DFT results

DFT (r2SCAN) run on YRh2Sn in Fm-3m finished: real part of the relative permittivity at 633 nm = 0.35, optical dielectric constant (imaginary part, 633 nm) = 13
DFT (r2SCAN) run on Mg3Pd2CuIn3 in P-62m, No. 189 finished: real part of the relative permittivity at 633 nm = -14, optical dielectric constant (imaginary part, 633 nm) = 11
r2SCAN+U run on AgMnO3 in Cmmm, No. 65 finished: real part of the relative permittivity at 633 nm = 6.7, optical dielectric constant (imaginary part, 633 nm) = 9.1
DFT (r2SCAN) run on Y4Ni2InSi4 in C2/m finished: real part of the relative permittivity at 633 nm = 4.8, optical dielectric constant (imaginary part, 633 nm) = 21
DFT (r2SCAN) run on Sr2Pd2ZnGa in Ibam, No. 72 finished: real part of the relative permittivity at 633 nm = -6.4, optical dielectric constant (imaginary part, 633 nm) = 12
DFT (r2SCAN) run on Ba2Ir3PtSn4 in P-4m2 finished: real part of the relative permittivity at 633 nm = -3.9, optical dielectric constant (imaginary part, 633 nm) = 15
DFT (r2SCAN) run on Y2ZrIn in P4/mmm finished: real part of the relative permittivity at 633 nm = 4.3, optical dielectric constant (imaginary part, 633 nm) = 16
DFT (r2SCAN) run on HoPt2 in Fd-3m, No. 227 finished: real part of the relative permittivity at 633 nm = 18, optical dielectric constant (imaginary part, 633 nm) = 23
DFT (r2SCAN) run on ZnGa6Al2 in P-6m2, No. 187 finished: real part of the relative permittivity at 633 nm = -59, optical dielectric constant (imaginary part, 633 nm) = 13
DFT (r2SCAN) run on LaSc5Al4 in P4/mmm, No. 123 finished: real part of the relative permittivity at 633 nm = -5.0, optical dielectric constant (imaginary part, 633 nm) = 28
DFT (r2SCAN) run on La2Ni2Sn in C2/c, No. 15 finished: real part of the relative permittivity at 633 nm = 2.4, optical dielectric constant (imaginary part, 633 nm) = 22
DFT (r2SCAN) run on MnCoB2 in Pmc21 finished: real part of the relative permittivity at 633 nm = -0.09, optical dielectric constant (imaginary part, 633 nm) = 26
r2SCAN+rVV10 run on Eu2CdAs2 in Cmc2_1, No. 36 finished: real part of the relative permittivity at 633 nm = 11, optical dielectric constant (imaginary part, 633 nm) = 4.9
DFT (r2SCAN) run on LaYIr2Ga4 in Amm2, No. 38 finished: real part of the relative permittivity at 633 nm = 1.8, optical dielectric constant (imaginary part, 633 nm) = 20
DFT (r2SCAN) run on BaAg3Cd2 in P6/mmm, No. 191 finished: real part of the relative permittivity at 633 nm = -12, optical dielectric constant (imaginary part, 633 nm) = 9.1
DFT (r2SCAN) run on ordered LaCu2As0.5P1.5 in P-4m2, No. 115 finished: real part of the relative permittivity at 633 nm = 11, optical dielectric constant (imaginary part, 633 nm) = 18
DFT (r2SCAN) run on DyCoSi2 in Cmcm finished: real part of the relative permittivity at 633 nm = 1.5, optical dielectric constant (imaginary part, 633 nm) = 11
DFT (r2SCAN) run on La2MgRh4P3 in P-4m2, No. 115 finished: real part of the relative permittivity at 633 nm = 6.2, optical dielectric constant (imaginary part, 633 nm) = 15
DFT (r2SCAN) run on Sc2Pd3Zn4 in C2/m, No. 12 finished: real part of the relative permittivity at 633 nm = -3.7, optical dielectric constant (imaginary part, 633 nm) = 17
DFT (r2SCAN) run on ScPd7 in Fm-3m, No. 225 finished: real part of the relative permittivity at 633 nm = -6.3, optical dielectric constant (imaginary part, 633 nm) = 16
DFT (r2SCAN) run on CaAg4Al2 in I4/mmm finished: real part of the relative permittivity at 633 nm = -9.7, optical dielectric constant (imaginary part, 633 nm) = 17
DFT (r2SCAN) run on Fe3Co5 in P4/mmm, No. 123 finished: real part of the relative permittivity at 633 nm = -1.9, optical dielectric constant (imaginary part, 633 nm) = 17
DFT (r2SCAN) run on Y3Cu4Ga2 in C2/m, No. 12 finished: real part of the relative permittivity at 633 nm = -9.4, optical dielectric constant (imaginary part, 633 nm) = 11
DFT (r2SCAN) run on Sc4SiCBi in Cmcm, No. 63 finished: real part of the relative permittivity at 633 nm = 9.5, optical dielectric constant (imaginary part, 633 nm) = 15
DFT (r2SCAN) run on Mg3PdPt2 in P4/mmm, No. 123 finished: real part of the relative permittivity at 633 nm = -10, optical dielectric constant (imaginary part, 633 nm) = 14
DFT (r2SCAN) run on Sc3Ru2RhSn3 in P-62m, No. 189 finished: real part of the relative permittivity at 633 nm = 12, optical dielectric constant (imaginary part, 633 nm) = 18
DFT (r2SCAN) run on CoNi2ZnN in P4/mmm, No. 123 finished: real part of the relative permittivity at 633 nm = 2.0, optical dielectric constant (imaginary part, 633 nm) = 13
DFT (r2SCAN) run on Li5Si2As4 in C2/m, No. 12 finished: real part of the relative permittivity at 633 nm = 8.9, optical dielectric constant (imaginary part, 633 nm) = 0.56
DFT (r2SCAN) run on Cu12Zn3Ga in P4/mmm, No. 123 finished: real part of the relative permittivity at 633 nm = -13, optical dielectric constant (imaginary part, 633 nm) = 4.0
DFT (r2SCAN) run on CaYPt4Si4 in P4mm, No. 99 finished: real part of the relative permittivity at 633 nm = -6.2, optical dielectric constant (imaginary part, 633 nm) = 11
DFT (r2SCAN) run on NbRhPt in Cmcm, No. 63 finished: real part of the relative permittivity at 633 nm = 2.3, optical dielectric constant (imaginary part, 633 nm) = 33
DFT (r2SCAN) run on ordered LaIn0.2Ga0.8 in P4/mmm, No. 123 finished: real part of the relative permittivity at 633 nm = -2.7, optical dielectric constant (imaginary part, 633 nm) = 23